First-principles data

With r2SCAN, we obtain for Fe7Ga (space group #139) a particle elongation (Gibbs–Wulff construction) of 1, an equilibrium morphology flatness of 1.07, a weighted surface energy of the Wulff shape of 2.312 J m⁻², a formation energy of a 5 nm nanoparticle of 0.148 eV/atom and a Wulff shape sphericity Ψ of 0.97.

Calculations on LaYO2 (space group R-3m) with r2SCAN (remark: with most of the surface rearranged) yield a particle elongation (Gibbs–Wulff construction) of 1.25, an equilibrium morphology flatness of 1, a Wulff area ratio A_{hkl}/A_total for the dominant form of 42 %, a weighted surface energy of the Wulff shape of 0.798 J m⁻², a formation energy of a 5 nm nanoparticle of -2.933 eV/atom and a Wulff shape sphericity Ψ of 0.94.

With r2SCAN, we obtain for TeZr7 (space group #225) a particle elongation (Gibbs–Wulff construction) of 1, an equilibrium morphology flatness of 1, a Wulff area ratio A_{hkl}/A_total for the dominant form of 40 %, a weighted surface energy of the Wulff shape of 1.47 J m⁻², a formation energy of a 5 nm nanoparticle of 0.079 eV/atom and a Wulff shape sphericity Ψ of 0.96.

Calculations on Co5Fe5Mo2Y (space group #2) with r2SCAN yield a particle elongation (Gibbs–Wulff construction) of 1.021, an equilibrium morphology flatness of 1.01, a weighted surface energy of the Wulff shape of 2.36 J m⁻², a formation energy of a 5 nm nanoparticle of 0.256 eV/atom and a Wulff shape sphericity Ψ of 0.96.

With r2SCAN+rVV10, we obtain for CaTe8Y6 (space group #225) a particle elongation (Gibbs–Wulff construction) of 1, an equilibrium morphology flatness of 1, a weighted surface energy of the Wulff shape of 0.556 J m⁻² and a formation energy of a 5 nm nanoparticle of -1.505 eV/atom.

With r2SCAN+rVV10, we obtain for Ba4In2O (space group #141) a particle elongation (Gibbs–Wulff construction) of 1.11, an equilibrium morphology flatness of 1, a Wulff area ratio A_{hkl}/A_total for the dominant form of 38 %, a weighted surface energy of the Wulff shape of 0.619 J m⁻², a formation energy of a 5 nm nanoparticle of -1.033 eV/atom and a Wulff shape sphericity Ψ of 0.96.

With r2SCAN+rVV10, we obtain for AuCs3Ge4 (space group #59) a particle elongation (Gibbs–Wulff construction) of 1.588, an equilibrium morphology flatness of 1.01, a Wulff area ratio A_{hkl}/A_total for the dominant form of 40 %, a weighted surface energy of the Wulff shape of 0.36 J m⁻², a formation energy of a 5 nm nanoparticle of -0.236 eV/atom and a Wulff shape sphericity Ψ of 0.91.

Calculations on PW3 (space group #121) with r2SCAN yield a particle elongation (Gibbs–Wulff construction) of 1.3, an equilibrium morphology flatness of 1, a Wulff area ratio A_{hkl}/A_total for the dominant form of 61 %, a weighted surface energy of the Wulff shape of 2.06 J m⁻², a formation energy of a 5 nm nanoparticle of 0.144 eV/atom and a Wulff shape sphericity Ψ of 0.88.

Calculations on Y4Ge3 (space group I-43d) with r2SCAN yield a particle elongation (Gibbs–Wulff construction) of 1, an equilibrium morphology flatness of 1, a weighted surface energy of the Wulff shape of 1.297 J m⁻², a formation energy of a 5 nm nanoparticle of -0.768 eV/atom and a Wulff shape sphericity Ψ of 0.98.

With r2SCAN+rVV10, we obtain for Bi2S4Sn3Te2 (space group #166) a particle elongation (Gibbs–Wulff construction) of 1, an equilibrium morphology flatness of 2.32, a Wulff area ratio A_{hkl}/A_total for the dominant form of 50 %, a weighted surface energy of the Wulff shape of 0.26 J m⁻², a formation energy of a 5 nm nanoparticle of -0.316 eV/atom and a Wulff shape sphericity Ψ of 0.80.

With r2SCAN+rVV10, we obtain for AgIn3Sb2Te2 (space group #115) a particle elongation (Gibbs–Wulff construction) of 1, an equilibrium morphology flatness of 1.67, a Wulff area ratio A_{hkl}/A_total for the dominant form of 36 %, a weighted surface energy of the Wulff shape of 0.43 J m⁻², a formation energy of a 5 nm nanoparticle of -0.133 eV/atom and a Wulff shape sphericity Ψ of 0.89.

Calculations on Zr5BN4 (space group I4/m) with r2SCAN yield a particle elongation (Gibbs–Wulff construction) of 1.02, an equilibrium morphology flatness of 1, a weighted surface energy of the Wulff shape of 1.615 J m⁻², a formation energy of a 5 nm nanoparticle of -1.539 eV/atom and a Wulff shape sphericity Ψ of 0.82.

Calculations on FeSbTe (space group #14) with r2SCAN+rVV10 yield a particle elongation (Gibbs–Wulff construction) of 1, an equilibrium morphology flatness of 1.06, a Wulff area ratio A_{hkl}/A_total for the dominant form of 22 %, a weighted surface energy of the Wulff shape of 1.23 J m⁻², a formation energy of a 5 nm nanoparticle of 0.192 eV/atom and a Wulff shape sphericity Ψ of 0.93.

Calculations on Zr2SnO2 (space group I4/mmm) with r2SCAN+rVV10 yield a particle elongation (Gibbs–Wulff construction) of 1, an equilibrium morphology flatness of 1.05, a Wulff area ratio A_{hkl}/A_total for the dominant form of 33 %, a weighted surface energy of the Wulff shape of 1.335 J m⁻², a formation energy of a 5 nm nanoparticle of -2.241 eV/atom and a Wulff shape sphericity Ψ of 0.95.

With r2SCAN, we obtain for Co6Ni5 (space group #2) a particle elongation (Gibbs–Wulff construction) of 1.008, an equilibrium morphology flatness of 1.02, a weighted surface energy of the Wulff shape of 2.32 J m⁻², a formation energy of a 5 nm nanoparticle of 0.209 eV/atom and a Wulff shape sphericity Ψ of 0.92.

Calculations on wolframite-type NiO4W with r2SCAN+U yield a particle elongation (Gibbs–Wulff construction) of 1.126, an equilibrium morphology flatness of 1.25, a Wulff area ratio A_{hkl}/A_total for the dominant form of 25 %, a weighted surface energy of the Wulff shape of 0.94 J m⁻², a formation energy of a 5 nm nanoparticle of -1.858 eV/atom and a Wulff shape sphericity Ψ of 0.92.

Calculations on L21 AlNi2Ta with r2SCAN yield a particle elongation (Gibbs–Wulff construction) of 1, an equilibrium morphology flatness of 1, a weighted surface energy of the Wulff shape of 2.262 J m⁻², a formation energy of a 5 nm nanoparticle of -0.239 eV/atom and a Wulff shape sphericity Ψ of 0.94.

With r2SCAN, we obtain for Ga2MoTi3 (space group #65) a particle elongation (Gibbs–Wulff construction) of 1.01, an equilibrium morphology flatness of 1.224, a Wulff area ratio A_{hkl}/A_total for the dominant form of 38 %, a weighted surface energy of the Wulff shape of 2.12 J m⁻², a formation energy of a 5 nm nanoparticle of -0.225 eV/atom and a Wulff shape sphericity Ψ of 0.94.

With r2SCAN+rVV10, we obtain for Zr5Sb3Se (space group P63/mcm) a particle elongation (Gibbs–Wulff construction) of 1, an equilibrium morphology flatness of 1.326, a Wulff area ratio A_{hkl}/A_total for the dominant form of 47 %, a weighted surface energy of the Wulff shape of 1.23 J m⁻², a formation energy of a 5 nm nanoparticle of -0.783 eV/atom and a Wulff shape sphericity Ψ of 0.95.

With r2SCAN+rVV10, we obtain for DyGa (space group #63) a particle elongation (Gibbs–Wulff construction) of 1.05, an equilibrium morphology flatness of 1.23, a Wulff area ratio A_{hkl}/A_total for the dominant form of 48 %, a weighted surface energy of the Wulff shape of 1.27 J m⁻², a formation energy of a 5 nm nanoparticle of -0.512 eV/atom and a Wulff shape sphericity Ψ of 0.90.

With r2SCAN+D4, we obtain for 1T-S2Ti a particle elongation (Gibbs–Wulff construction) of 1, an equilibrium morphology flatness of 3.96, a Wulff area ratio A_{hkl}/A_total for the dominant form of 61 %, a weighted surface energy of the Wulff shape of 0.31 J m⁻², a formation energy of a 5 nm nanoparticle of -1.453 eV/atom and a Wulff shape sphericity Ψ of 0.69.

Calculations on Zn4Se3S (space group P-43m) with r2SCAN+rVV10 yield a particle elongation (Gibbs–Wulff construction) of 1, an equilibrium morphology flatness of 1, a Wulff area ratio A_{hkl}/A_total for the dominant form of 99 %, a weighted surface energy of the Wulff shape of 0.58 J m⁻², a formation energy of a 5 nm nanoparticle of -0.754 eV/atom and a Wulff shape sphericity Ψ of 0.909.

Calculations on GeSe2Sr2Te2 (space group #11) with r2SCAN+rVV10 yield a particle elongation (Gibbs–Wulff construction) of 1.21, an equilibrium morphology flatness of 1.126, a Wulff area ratio A_{hkl}/A_total for the dominant form of 43 %, a weighted surface energy of the Wulff shape of 0.38 J m⁻², a formation energy of a 5 nm nanoparticle of -1.241 eV/atom and a Wulff shape sphericity Ψ of 0.87.

With r2SCAN, we obtain for HfN4Sc4 (space group #166) a particle elongation (Gibbs–Wulff construction) of 1, an equilibrium morphology flatness of 1.116, a Wulff area ratio A_{hkl}/A_total for the dominant form of 81 %, a weighted surface energy of the Wulff shape of 1.45 J m⁻² and a formation energy of a 5 nm nanoparticle of -1.741 eV/atom.

Calculations on Fe2MoO4 (space group #74) with r2SCAN yield a particle elongation (Gibbs–Wulff construction) of 1.03, an equilibrium morphology flatness of 1.3, a Wulff area ratio A_{hkl}/A_total for the dominant form of 42 %, a weighted surface energy of the Wulff shape of 0.942 J m⁻², a formation energy of a 5 nm nanoparticle of -1.517 eV/atom and a Wulff shape sphericity Ψ of 0.91.

With r2SCAN, we obtain for Mo3S4 (space group #148) a particle elongation (Gibbs–Wulff construction) of 1.01, an equilibrium morphology flatness of 1, a Wulff area ratio A_{hkl}/A_total for the dominant form of 73 %, a weighted surface energy of the Wulff shape of 0.47 J m⁻², a formation energy of a 5 nm nanoparticle of -0.710 eV/atom and a Wulff shape sphericity Ψ of 0.88.

With r2SCAN, we obtain for Ta5N6 (space group P63/mcm) a particle elongation (Gibbs–Wulff construction) of 1, an equilibrium morphology flatness of 1.02, a weighted surface energy of the Wulff shape of 2.184 J m⁻², a formation energy of a 5 nm nanoparticle of -1.120 eV/atom and a Wulff shape sphericity Ψ of 0.95.

With r2SCAN, we obtain for Ba3N4W (space group #61) a particle elongation (Gibbs–Wulff construction) of 1.14, an equilibrium morphology flatness of 1.153, a Wulff area ratio A_{hkl}/A_total for the dominant form of 50 %, a weighted surface energy of the Wulff shape of 0.62 J m⁻², a formation energy of a 5 nm nanoparticle of -1.022 eV/atom and a Wulff shape sphericity Ψ of 0.86.

With r2SCAN+rVV10, we obtain for Nd3Sb2Se (space group #71) a particle elongation (Gibbs–Wulff construction) of 1, an equilibrium morphology flatness of 1.002, a weighted surface energy of the Wulff shape of 0.70 J m⁻², a formation energy of a 5 nm nanoparticle of -1.495 eV/atom and a Wulff shape sphericity Ψ of 0.81.

With r2SCAN, we obtain for BHf2N (space group #63) a particle elongation (Gibbs–Wulff construction) of 1.01, an equilibrium morphology flatness of 1.178, a Wulff area ratio A_{hkl}/A_total for the dominant form of 53 %, a weighted surface energy of the Wulff shape of 2.04 J m⁻², a formation energy of a 5 nm nanoparticle of -1.128 eV/atom and a Wulff shape sphericity Ψ of 0.87.

Calculations on GaCr(BO3)2 (space group R-3) with r2SCAN yield a particle elongation (Gibbs–Wulff construction) of 1, an equilibrium morphology flatness of 1.34, a Wulff area ratio A_{hkl}/A_total for the dominant form of 72 %, a weighted surface energy of the Wulff shape of 1.138 J m⁻², a formation energy of a 5 nm nanoparticle of -2.350 eV/atom and a Wulff shape sphericity Ψ of 0.89.

Calculations on Zr4CO (space group Pnc2) with r2SCAN yield a particle elongation (Gibbs–Wulff construction) of 1.03, an equilibrium morphology flatness of 1.14, a Wulff area ratio A_{hkl}/A_total for the dominant form of 43 %, a weighted surface energy of the Wulff shape of 1.787 J m⁻², a formation energy of a 5 nm nanoparticle of -1.072 eV/atom and a Wulff shape sphericity Ψ of 0.93.